[harmonic transition-state theory on optB88-vdW//rev-vdW-DF2] the reaction N2* → 2 N* on Al/Ir-terminated IrAl(110) (remark: the same calculation in rev-vdW-DF2 missed its lab check on barriers; a much lower path may exist): log10 of the forward rate constant in s⁻¹ (200 °C) = -17.6, log10 of the forward rate constant in s⁻¹ (300 °C) = -12.5, log10 of the forward rate constant in s⁻¹ (400 °C) = -8.8, log10 of the backward rate constant in s⁻¹ (300 °C, per site at unit coverages) = -6.9, log10 of the reaction probability per collision from the gas (300 °C) = -23.6
[RPBE//rev-vdW-DF2] N(CH3)2 on Mo(110), surface cell area 1.12 nm² (remark: the surface itself rearranges; a forced packing, past saturation): mean formation energy per adsorbate (7.1 per nm², against CH4(g), NH3(g) and H2(g)) = 3.75 eV
[HSE06] alpha-quartz silica (P3_221, trigonal), oxygen divacancy, charge +1, spin 1/2, about C1 symmetry, nucleus: O with 2 Si at 1.61 to 1.64 Å, 3.35 Å from the atom with the most spin (remark: this charge is never the stable one): net p spin on the atom (in its PAW sphere) = 0.019 electrons
[CCSD(T)//ωB97X-D3(BJ)] dissociative attachment of a free electron to TeOCl2 (gas phase, products TeCl2⁻ and O) (remark: not checked against measurements): thermochemical threshold energy at 0 K = 1.15 eV
[RPBE//r2SCAN+rVV10] chlorinated rutile TiO2(110), with 2.6 terminal Cl and 2.6 bridging Cl per nm², etch step *TiCl2 + *O + HF(g) + H2O(g) → *TiCl2-F + *O-H + H2O(g) (HF splitting its H-F bond over TiCl2 and O, with H2O as the proton's relay), at a site where one Ti atom starts bonded to O at 1.83, O at 1.84, O at 1.96, O at 2.01, Cl at 2.47, Cl at 2.50 Å, 1.15 nm² cell (remark: not checked against measurements; a barrierless path may exist; a higher saddle may lie on the way; includes the strain of a crowded layer; other bonds change too; sensitive to the slab's thickness; the barrier may be largely the molecule's release from another site; the saddle covers only a later part of the step): overall barrier (largest rise from any state to a later one, desorption included) = 0.88 eV
[ωB97M-V without VV10//ωB97X-D3(BJ)] gaseous IrCp(NMe3), name: (cyclopentadienyl)(trimethylamine)iridium: dipole moment = 4.20 D
[HSE06] C (Fd-3m), interstitial Au (remark: a lower state may be missing; not converged with the cell's size; spin-orbit coupling matters here, and is left out; less sure for a partly filled d or f shell; a charge may not be stable; the host's gap may be too narrow; the guest may have taken a host atom's site; this method missed its lab check): transition level above valence band (+1/0) = 3.03 eV, transition level below conduction band (+1/0) = 2.27 eV, transition level above valence band (0/-1) = 3.11 eV, transition level below conduction band (0/-1) = 2.18 eV
[optB88-vdW//rev-vdW-DF2] scission of SiH2F* into SiHF* and H* on the (011) face of PtSi terminated by Si (axes b < a < c) (remark: the same calculation in rev-vdW-DF2 missed its lab check): activation barrier from the adsorbed reactant = 0.50 eV
[r2SCAN+rVV10] anatase TiO2 with 1 Ga for Ti and 1 P for Ti in 16 formula units, lowest arrangement found, stress-free, space group P1 (remark: not checked against measurements): effective coordination number of Ga = 4.8, largest displacement of Ga from its ideal site = 0.32 Å, mean bond length of P = 1.550 Å, shortest bond of P = 1.521 Å, effective coordination number of P = 4, largest displacement of P from its ideal site = 0.48 Å
[r2SCAN+rVV10] wurtzite-type Al0.83Sc0.17N with lanthanum substituted on 4.17% of the cation sites, zero external stress, random alloy modelled by one Al38Sc8La2N48 SQS: static permittivity perpendicular to c (at fixed strain) = 9.51, static permittivity along c (at fixed strain) = 11.73
[rev-vdW-DF2] one Zn atom filling a single Ni vacancy 0.5 Å beneath the Ni/Si-terminated (111) facet of NiSi, shortest axis b, longest axis c (remark: this method missed its lab check on pure metals): substitution energy (Zn taken from solid Zn, Ni returned to ferromagnetic solid Ni) = 0.68 eV, segregation energy (from the like site 4.0 Å deep, negative if this site is favored) = -1.33 eV
[r²SCAN] SiO2 on pseudomorphic Si0.75Ge0.25(001) with the in-plane lattice constant of Si, Si dangling bond (backed by two Si and one Ge, a centre of the Pb family) near the interface, 0.9 Å into the Si0.75Ge0.25 from interface 1, total charge +1, reaction: Si-H + H on an anion → bare Si + H2 (remark: one path at one site in one model; a lower spin state wasn't relaxed; the same calculation in HSE06 missed its lab check): energy of the transition state relative to the neutral dangling bond alone, H2 in the gas and a hole at the valence edge of Si0.75Ge0.25 = 0.66 eV, energy of the final state relative to the neutral dangling bond alone, H2 in the gas and a hole at the valence edge of Si0.75Ge0.25 = 0.33 eV
[ωB97M-V/SMD//B3LYP-D4] Si-O bond-breaking step in wet etching of Ga silicate by aqueous H3PO4 (cluster model Si(OH)3-OGa(OH)2(H2O)), 3 additional explicit H₂O, etchant at 1 mol L⁻¹, associative reaction path (remark: this method missed its lab check; includes the metal's uptake of water; the metal may hold too few waters; forms with a further bridge, which can be much lower, were left out): Gibbs energy of the reactant complex relative to the separated reactants (25 °C) = -21.5 kJ/mol, Gibbs energy of the first transition state relative to the separated reactants (Si-O forms and 2 H transfers, 25 °C) = 44.4 kJ/mol, Gibbs energy of the intermediate relative to the separated reactants (adduct, 25 °C) = 30.4 kJ/mol, Gibbs energy of the product complex relative to the separated reactants (25 °C) = -2.0 kJ/mol
[r²SCAN] amorphous InGaZnO4 cooled from the melt at 3 K/ps, Ga atom (bonded to 4 O; 3.78 Å from the defect) at an O vacancy holding one H (charge +1; as H on metal; the missing O was bonded to 3 In and 1 Zn; nearest metals Zn at 2.0 Å, In at 2.0 Å, In at 2.7 Å, In at 3.1 Å and Ga at 3.3 Å) (remark: not checked against measurements; a learned potential made the glass; without the cell's charged background, about 0.2 eV higher per unit of positive charge; with the core hole its sign may differ): initial-state Ga 1s binding-energy shift (relative to its element's mean in the defect-free film) = -0.05 eV, initial-state Ga 1s binding-energy shift (relative to the same atom without the defect) = 0.01 eV
[r2SCAN ΔSCF on HSE06 geometries] SiO2/Si(110), Si atom (bonded to 3 O at 1.62 to 1.63 Å and 1 Si at 2.55 Å; 1.3 Å from the defect's centre; 5.3 Å into the amorphous SiO2 from the interface) at an O vacancy (charge 0; 5.5 Å into the amorphous SiO2 from the interface) in a stack (remark: atoms' shifts narrowly missed their lab check; one small model of the interface; the frozen core made Si's shifts 12% too large in test molecules): core-level Si 2p binding-energy shift (relative to the same atom without the defect) = -0.61 eV
[r²SCAN] amorphous multicomponent oxide with In, Ga and Zn cations in a mole ratio of 4:2:3, Ga atom (neighbours O at 1.82, 1.84, 1.86 and 1.89 Å; nearest metal Ga at 2.94 Å), quenched sample no. 6, free of defects (remark: not checked against measurements; a learned potential made the glass): initial-state Ga 1s binding-energy shift (relative to its element's mean in the defect-free film) = 0.10 eV
[DD-RSH-CAM] AlAs (aluminum arsenide), interstitial chlorine atom: distance from the Cl atom to its nearest neighbour, Al (charge +1) = 2.17 Å
[r2SCAN ΔSCF on HSE06 geometries] amorphous HfO2 film on amorphous In3GaZn2O8, added N atom (bonded to 1 H at 1.01 Å, 1 O at 1.43 Å, 1 Zn at 1.94 Å and 1 In at 2.12 Å; 2.0 Å into the amorphous In3GaZn2O8 from the interface) at N on O's site with added H (charge +2; 1.6 Å into the amorphous In3GaZn2O8 from the interface) in a stack (remark: atoms' shifts narrowly missed their lab check; one small model of the interface; includes a wider rearrangement of the stack; a lower structure may be missing): core-level N 1s binding energy (from the valence band maximum of amorphous In3GaZn2O8, calibrated to one measured line) = 397.86 eV
[HSE06] HfSiO4 (I41/amd), vacancy of Hf next to interstitial H, charge 0, spin 1/2, about C1 symmetry, nucleus: O with 1 Si at 1.61 Å and 2 Hf at 2.13 to 2.27 Å, 2.73 Å from the atom with the most spin (remark: this charge is never the stable one): isotropic ¹⁷O hyperfine coupling a = -1.75 MHz, axial ¹⁷O hyperfine coupling b (A∥ = a + 2b) = -4.98 MHz, net spin on the atom (in its Voronoi cell) = 0.025 electrons, net p spin on the atom (in its PAW sphere) = 0.023 electrons
[r2SCAN-D4//ωB97X-D3(BJ)] gaseous Co(NH2NH)(tmeda)Cl, tmeda: tetramethylethylenediamine: energy of the doublet relative to the quartet = 11.9 kJ/mol
[CCSD(T)//ωB97X-D3(BJ)] gas-phase dissociative ionization e⁻ + AlMe3(PH3) → AlMe2(PH3)⁺ + CH3 + 2 e⁻ (remark: not checked against measurements): thermochemical threshold energy at 0 K = 8.78 eV
[HSE06] interstitial O2 in amorphous InGaZnO_x (In:Ga:Zn = 1:3:6), EF at the CBM, relative to O2 gas (remark: a learned potential made the glass; not checked against measurements, and a related check on crystals missed; without dispersion): standard deviation over sites beside voids of the formation energy (charge 0) = 0.42 eV, standard deviation over sites beside voids of the formation energy (charge -1) = 0.27 eV, standard deviation over sites beside voids of the formation energy (charge -2) = 0.45 eV
[r2SCAN-D4/SMD//B3LYP-D4 with no outer waters] the aqueous conversion of [ZnF(H2O)5]⁺ (octahedral, singlet) to [ZnF(H2O)4]⁺ (trigonal bipyramidal, singlet), balanced by liquid water (remark: not checked against measurements): standard Gibbs energy change at 25 °C = 7.3 kJ/mol
[HSE06 on r2SCAN geometries] amorphous multicomponent oxide with In, Ga and Zn cations in a mole ratio of 1:1:2, O atom (bonded to 1 Ga and 2 Zn; 3.70 Å from the defect) at an O vacancy (charge 0; the missing O was bonded to 2 Ga and 1 Zn; nearest metals Ga at 1.5 Å, Ga at 1.8 Å, Ga at 3.2 Å, Zn at 3.3 Å and Zn at 3.4 Å) (remark: such values missed their lab check; a learned potential made the glass; includes a lasting rearrangement of the glass): quadrupole coupling C_Q of ¹⁷O = 5.47 MHz
[r2SCAN with a full core hole] amorphous In-Ga-Zn oxide (In:Ga:Zn = 5:1:3), O atom (of a hydroxyl; neighbours Zn at 2.01 Å (which has 4 O), In at 2.17 Å (5 O), In at 2.30 Å (6 O); H at 1.002 Å; 1.0 Å from the defect) at interstitial H (charge +1; as a hydroxyl; nearest metals Zn at 2.2 Å, Ga at 2.5 Å, In at 2.7 Å, In at 2.7 Å and In at 2.7 Å), 1 eV broadening, energy scale calibrated to ZnO's measured peak (remark: not checked against measurements; a learned potential made the glass; the structure isn't a minimum in HSE06): peak cross-section of the O K-edge absorption (1st of 2 peaks) = 0.92 Mb, peak cross-section of the O K-edge absorption (2nd of 2 peaks) = 1.50 Mb
[scalar-relativistic CCSD(T)] isolated neutral Ni–Re atom pair, pair energy minus the sum of the isolated-atom energies, lowest state found (remark: not checked against measurements; lacks spin-orbit coupling, which matters here; less sure, as one determinant describes the pair poorly): interaction energy (1 Å apart) = 141.1 eV, interaction energy (1.8 Å apart) = 1.189 eV, interaction energy (2 Å apart) = -0.550 eV
[ωB97M-V//ωB97X-D3(BJ)] the gas-phase dissociation Si(iPr)F3 → SiF3 + iPr (remark: not checked against measurements): bond dissociation energy at 0 K = 4.07 eV
[DD-PBE0] N on O's site in amorphous In-Zn oxide (In:Zn = 5:1), at an O site originally bonded to Zn at 1.87 Å, Zn at 1.91 Å, In at 2.03 Å (remark: a learned potential made the glass; not checked against measurements, and a related check on crystals missed; a single hole may be bound too weakly; one site in one model): transition level below conduction band (+1/0) = 0.42 eV, transition level below conduction band (0/-1) = 0.23 eV, transition level above valence band (+1/0) = 2.23 eV, transition level above valence band (0/-1) = 2.43 eV
[B2GP-PLYP-D3(BJ)//ωB97X-D3(BJ)] gaseous RhCp(NH3), name: ammine(cyclopentadienyl)rhodium (remark: not checked against measurements; the ion is at best metastable): anion vertical detachment energy (the anion is rearranged) = 0.78 eV
[rev-vdW-DF2] adsorbed SiCl2I on Si-terminated NiSi2(111): shortest bond from adsorbate Si to surface Si = 2.35 Å, Cl-Si bond length within the adsorbate = 2.07 Å, Si-I bond length within the adsorbate = 2.48 Å
[CCSD(T)//ωB97X-D3(BJ)] gas-phase DEA reaction AsF5 + e⁻ → AsF4 + F⁻ (remark: not checked against measurements): thermochemical threshold energy at 0 K = 1.22 eV
[TASK on r2SCAN+rVV10 geometries] Cl-doped 2H-WS2 (P63/mmc) with 1% of S sites substituted (3.7×10²⁰ cm⁻³), ordered uncharged dopants in a bulk layered crystal, r2SCAN+rVV10-optimized lattice of the undoped material, spin-orbit effects ignored (remark: not checked against measurements; its carriers are neither clearly free nor bound; the conduction band edge is ill-defined): shift on doping of the lowest level into which the conduction band edge splits (majority spin) = -0.135 eV, spectral weight of the lowest level into which the conduction band edge splits (majority spin) = 48 %, shift on doping of the second-lowest level into which the conduction band edge splits (majority spin) = 0.030 eV, spectral weight of the second-lowest level into which the conduction band edge splits (majority spin) = 44 %